The reaction O-Hf(C5H5)(NMe2)2* + H2O → O-Hf(C5H5)(NMe2)(OH)* + HNMe2 (co-reactant's ligand exchange; following O-H* + HfCp(NMe2)3 → O-Hf(C5H5)(NMe2)2* + HNMe2; the grafted Hf is bonded to two O of the surface) on m-HfO2(-111) surface with mixed hydroxylation, 2.3 bridging and 2.3 terminal OH per nm² (surface cell area 1.31 nm²) was studied in HSE06-D3(BJ)//r²SCAN+rVV10 (remark: r2SCAN+rVV10 missed its lab check on barriers; a higher saddle may lie on the way; the barrier may be largely the molecule's release from another site), where its activation barrier (from the adsorbed state) equals 2.13 eV, its transition-state energy (relative to the separated reactants) equals 0.88 eV and its reverse barrier (from the adsorbed products) equals 0.86 eV.

The etch step *RuO3 + *F → RuO3F(g) (the Ru is an adatom, and takes F from the terrace) on Ru(0001) with 1.0 F per nm² on its terrace (1.01 nm² cell) was studied in r²SCAN+rVV10 (remark: not checked against measurements; other bonds change too), where its activation barrier equals 0.44 eV.

The ligand transfer F* + SnCl4 → Cl* + SnFCl3, which hands Cl to a top Al atom (originally bonded to 5 F) on (01-12) surface of α-AlF3 at its pentacoordinate site (surface unit cell of 1.92 nm²) was studied in rev-vdW-DF2//r²SCAN+rVV10 (remark: r2SCAN+rVV10 missed its lab check on barriers; no saddle was found; the ligand ends on another atom), where its activation barrier (from the adsorbed state) equals 1.78 eV.

Within r²SCAN+rVV10, the etch step (*Ge)2SiCl2 + HCl(g) → (*Ge)SiCl3 + *GeH (HCl breaking the Si-Ge back bond; once the site has reacted with 1 Cl2; Ge in place of three of the site's Si neighbours) on silicon (100)-(2×1) with a single chlorine on each dimer atom (surface unit cell of 1.18 nm²) (remark: this method missed its lab check on barriers; a lower path may exist; includes the strain of a crowded layer) is found to have an activation barrier (from the adsorbed state) of 1.76 eV, a transition-state energy (relative to the separated reactants) of 1.59 eV, a reverse barrier of 1.70 eV and an overall barrier (largest rise from any state to a later one) of 1.76 eV.

The etch step (*O)3Si(SH) + HCl(g) → (*O)3SiCl + H2S(g) (HCl replacing SH) on α-cristobalite SiO2(101) slab terminated by 4.9 single Si–OH groups per nm² of surface (1.63 nm² supercell) was studied in HSE06-D3(BJ)//r²SCAN+rVV10 with a ωB97M-V cluster correction (remark: r2SCAN+rVV10 missed its lab check on barriers; a higher saddle may lie on the way; a lower path may exist; the saddle covers only a later part of the step), where its activation barrier (from the adsorbed state) equals 1.21 eV, its transition-state energy (relative to the separated reactants) equals 0.91 eV and its overall barrier (largest rise from any state to a later one, desorption included) equals 1.24 eV.

The reaction EtSH → SEt* + H* (by S-H scission; EtSH = ethanethiol) on clean Mo(110) surface (1.12 nm² surface unit cell) was studied in r²SCAN+rVV10 (remark: this method missed its lab check on barriers), where its activation barrier (from the adsorbed state) equals 0.15 eV and its transition-state energy (relative to the separated reactants) equals -1.77 eV.

The reaction O-Ti(OiPr)3* + O3 → O-Ti(OiPr)2(OCMe2-OOOH)* (oxidant's insertion; following O-H* + Ti(OiPr)4 → O-Ti(OiPr)3* + iPrOH; the grafted Ti is bonded to one O and one OH of the surface) on hydroxylated anatase TiO2(001), with 4.7 terminal OH per nm² (1.28 nm² cell) was studied in rev-vdW-DF2//r²SCAN+rVV10 (remark: not checked against measurements; one determinant describes ozone poorly), where its activation barrier (from the adsorbed state) equals 0.09 eV, its transition-state energy (relative to the separated reactants) equals -0.22 eV, its reverse barrier equals 2.09 eV and its overall barrier (largest rise from any state to a later one) equals 0.09 eV.

Within rev-vdW-DF2//r²SCAN+rVV10, the reaction Cl* + H* → HCl(g) (recombinative desorption) at the two atoms of one dimer (Si-Cl and Si-H) on otherwise clean 2×1-reconstructed Si(001) with one P atom at the closest like top site that shares no bond with the site (surface cell area 2.36 nm²) (remark: r2SCAN+rVV10 missed its lab check on barriers; no saddle was found) is found to have an activation barrier of 2.69 eV.